{"compound": "TaAu5", "space_group": "C2/m", "system": "at 12 GPa", "method": "PET-OMAD-S (machine-learned potential)", "remark": "without LO-TO splitting", "highest optical phonon frequency at Γ [cm⁻¹]": 183}